DFT results

Calculations on Sc3Zn7Ga2 (C2/m) with MACE-MPA-0 (machine-learned potential) (remark: without LO-TO splitting) yield a top zone-centre optical mode of 220 cm⁻¹.